α-cristobalite SiO2 (101) with silanol number αOH = 4.9 nm⁻² (single silanols), Si atom (in C8H24GeO2SbSi2; bonded to 3 C and Sb; one of 2 alike) of the adsorbed product of the step O-Ge(OMe)3* + Sb(SiMe3)3 → O-Ge(OMe)2(Sb(SiMe3)2)* + SiMe3(OMe) (earlier: Ge(OMe)4 binds at O-H and loses OMe as MeOH), surface concentration Γ = 0.61 nm⁻² / PBEsol ΔSCF on r²SCAN+rVV10 geometries (remark: its lab check passed, but had no case like this; the product may have lower forms; less sure, as electrons probably drifted into a level that the hole pulls down) / Si 2p3/2 core ionization energy (relative to the vacuum level of the surface with no adsorbate, calibrated using one experimental peak) 105.91 eV / XPS chemical shift of Si 2p3/2 from the substrate component -2.49 eV
H-terminated Si0.5Ge0.5(100)-(2×1) (one H per dimer atom), surface Si atom (bonded to Si and 2 Ge, and to Ti of the adsorbate; 0.1 Å above the adsorbate-free surface's top heavy atom) beside the adsorbed product of the step Si-H* + Ti(NMe2)4 → Si-Ti(NMe2)3* + HNMe2, surface concentration Γ = 0.82 nm⁻² / HSE06 ΔSCF on r²SCAN+rVV10 geometries (remark: its lab check passed, but had no case like this; one random arrangement of the alloy; the product may have lower forms) / Si 2p3/2 core ionization energy (relative to the vacuum level of the surface with no adsorbate, calibrated using one experimental peak) 103.64 eV / XPS chemical shift of Si 2p3/2 from the substrate component -0.36 eV
bare β-Si3N4(0001), surface Si atom (bonded to 3 N, and to F of the adsorbate; 0.2 Å below the adsorbate-free surface's top heavy atom; one of 2 alike) beside reacted CHF3 (split into CHF (on N) and 2 × F (on Si)), coverage 0.67 per nm² / HSE06 ΔSCF on r²SCAN+rVV10 geometries (remark: its lab check passed, but had no case like this; the surface is metastable, as it has a lower form; other products may be lower) / Si 2p3/2 core ionization energy (relative to the vacuum level of the surface with no adsorbate, calibrated using one experimental peak) 106.82 eV / XPS chemical shift of Si 2p3/2 from the substrate component 0.01 eV
bare monoclinic HfO2(-111), Si atom (in C4H13N2Si; bonded to H and 2 N, and to O of the surface) of the adsorbed product of the step SiH(NMe2)3 → SiH(NMe2)2* + NMe2*, coverage 0.76 per nm² / r²SCAN ΔSCF on r²SCAN+rVV10 geometries (remark: its lab check passed, but had no case like this; the product may have lower forms) / Si 2p3/2 core ionization energy (relative to the vacuum level of the surface with no adsorbate, calibrated using one experimental peak) 107.53 eV
bixbyite (Ia-3) Y2O3 with a hydroxylated (111) face carrying bridging OH at an areal density of 3.1 nm⁻², Si atom (in C3H9Si; bonded to 3 C, and to O of the surface) of reacted SiMe3Cl (split into C3H9Si (on O) and Cl (on Y)), surface concentration Γ = 0.52 nm⁻² / PBEsol ΔSCF on r²SCAN+rVV10 geometries (remark: its lab check passed, but had no case like this; other products may be lower) / Si 2p3/2 core ionization energy (relative to the vacuum level of the surface with no adsorbate, calibrated using one experimental peak) 104.61 eV
bare Cu2O(111), Si atom (bonded to 3 C and Cl) of intact adsorbed SiMe3Cl, coverage 0.81 per nm² / PBEsol ΔSCF on r²SCAN+rVV10 geometries (remark: its lab check passed, but had no case like this; another termination may be more stable; the surface is metastable, as it has a lower form; includes a rearrangement of the slab; at best metastable, as a reacted form is lower; less sure, as electrons probably drifted into a level that the hole pulls down) / Si 2p3/2 core ionization energy (relative to the vacuum level of the surface with no adsorbate, calibrated using one experimental peak) 106.81 eV
bare C54-phase TiSi2(001), Si atom (bonded to 4 O, and to Si of the surface) of intact adsorbed Si(OEt)4, surface concentration Γ = 0.64 nm⁻² / PBEsol ΔSCF on r²SCAN+rVV10 geometries (remark: its lab check passed, but had no case like this; the thin slab distorts; the surface is metastable, as it has a lower form) / Si 2p3/2 core-level binding energy (CLBE, Fermi-level reference, aligned to one measured peak) 101.53 eV / XPS chemical shift of Si 2p3/2 from the substrate component 2.38 eV
clean Si(111) 2×2, adatom/rest-atom reconstructed, surface Si atom (bonded to 3 Si, and to In of the adsorbate; 1.1 Å below the adsorbate-free surface's top heavy atom) beside reacted InMe3 (split into CH3In (on Si) and 2 × CH3 (on Si)), surface concentration Γ = 0.65 nm⁻² / PBEsol ΔSCF on r²SCAN+rVV10 geometries (remark: its lab check passed, but had no case like this; the real surface's full reconstruction is left out; other products may be lower) / Si 2p3/2 core ionization energy (relative to the vacuum level of the surface with no adsorbate, calibrated using one experimental peak) 103.78 eV / XPS chemical shift of Si 2p3/2 from the substrate component -0.45 eV
adsorbate-free (111) surface of CoSi2 with Si/Co/Si as its top three atomic layers, surface Si atom (bonded to 3 Co and 3 Si, and to Cl and Mo of the adsorbate; 0.1 Å below the adsorbate-free surface's top heavy atom) beside intact adsorbed MoOCl4, surface concentration Γ = 0.91 nm⁻² / PBEsol ΔSCF on r²SCAN+rVV10 geometries (remark: its lab check passed, but had no case like this; partly dissociated, with a bond stretched by over 18%; at best metastable, as a reacted form is lower) / Si 2p3/2 core-level binding energy (CLBE, Fermi-level reference, aligned to one measured peak) 99.50 eV / XPS chemical shift of Si 2p3/2 from the substrate component -0.08 eV
bare Pnma-NiSi(010) (shortest cell edge along b), surface Si atom (bonded to 4 Ni and Si, and to N of the adsorbate; 0.1 Å above the adsorbate-free surface's top heavy atom) beside intact adsorbed SiH3(NEt2), surface concentration Γ = 0.89 nm⁻² / PBEsol ΔSCF on r²SCAN+rVV10 geometries (remark: its lab check passed, but had no case like this; the thin slab distorts; the surface is metastable, as it has a lower form) / Si 2p3/2 core-level binding energy (CLBE, Fermi-level reference, aligned to one measured peak) 100.35 eV / XPS chemical shift of Si 2p3/2 from the substrate component 0.58 eV
InGaZnO4 (amorphous, 6.9 surface OH per nm²), Si atom (in C8H23N2Si; bonded to 2 H and 2 N, and to O of the surface) of reacted SiH2(NEt2)2 (turned into C8H23N2Si (with H from the slab, on Ga and O)), surface concentration Γ = 0.43 nm⁻² / PBEsol ΔSCF on r²SCAN+rVV10 geometries (remark: its lab check passed, but had no case like this; one small patch, and a learned potential made the glass; the surface is metastable, as it has a lower form; other products may be lower) / Si 2p3/2 core ionization energy (relative to the vacuum level of the surface with no adsorbate, calibrated using one experimental peak) 105.98 eV
hydroxylated wurtzite ZnO(0001) surface with 5.6 OH per nm² in bridge sites, Si atom (in C4H13N2Si; bonded to H and 2 N, and to O of the surface) of the adsorbed product of the step O-H* + SiH(NMe2)3 → O-SiH(NMe2)2* + HNMe2, surface concentration Γ = 0.92 nm⁻² / r²SCAN ΔSCF on r²SCAN+rVV10 geometries (remark: its lab check passed, but had no case like this; the slab has an unscreened polarization field; the slab's own field lowers the top's lines by roughly 0.2 eV against the substrate's; the product may have lower forms) / Si 2p3/2 core ionization energy (relative to the vacuum level of the surface with no adsorbate, calibrated using one experimental peak) 104.64 eV
bare Ta(110), Si atom (in C6H18N3Si; bonded to 3 N, and to Ta of the surface) of reacted SiH(NMe2)3 (split into C6H18N3Si (on Ta) and H (on Ta)), coverage 0.81 per nm² / PBEsol ΔSCF on r²SCAN+rVV10 geometries (remark: its lab check passed, but had no case like this; other products may be lower) / Si 2p3/2 core-level binding energy (CLBE, Fermi-level reference, aligned to one measured peak) 100.68 eV
pristine surface of amorphous Al2O3, Si atom (in C4H12NSi; bonded to N and 2 C, and to O of the surface) of reacted SiMe3(NMe2) (split into C4H12NSi (on Al and O) and CH3 (on Al)), surface concentration Γ = 0.90 nm⁻² / r²SCAN ΔSCF on r²SCAN+rVV10 geometries (remark: its lab check passed, but had no case like this; one small patch, and a learned potential made the glass; other products may be lower) / Si 2p3/2 core ionization energy (relative to the vacuum level of the surface with no adsorbate, calibrated using one experimental peak) 107.38 eV
anatase TiO2(001) hydroxylated to 4.7 terminal OH groups/nm², Si atom (in C7H18NSi, which has no bond to the surface; bonded to N and 3 C) of reacted trimethyl(pyrrolidino)silane (turned into C7H18NSi (with H from the slab, with no bond to the surface)), surface concentration Γ = 0.78 nm⁻² / PBEsol ΔSCF on r²SCAN+rVV10 geometries (remark: its lab check passed, but had no case like this; the real surface's full reconstruction is left out; other products may be lower) / Si 2p3/2 core ionization energy (relative to the vacuum level of the surface with no adsorbate, calibrated using one experimental peak) 107.24 eV
clean hexagonal 4H-SiC(11-20), surface Si atom (bonded to 3 C, and to O of the adsorbate; level with the adsorbate-free surface's top heavy atom; one of 2 alike) beside reacted acetylacetone (enol) (split into C5H7O2 (on C and Si) and H (on C)), surface concentration Γ = 0.93 nm⁻² / r²SCAN ΔSCF on r²SCAN+rVV10 geometries (remark: other products may be lower) / Si 2p3/2 core ionization energy (relative to the vacuum level of the surface with no adsorbate, calibrated using one experimental peak) 105.44 eV / XPS chemical shift of Si 2p3/2 from the substrate component -0.09 eV / initial-state contribution to the substrate-referenced silicon 2p3/2 binding-energy shift -0.42 eV / final-state relaxation term in BE(Si 2p3/2) − BE(substrate Si 2p3/2) 0.33 eV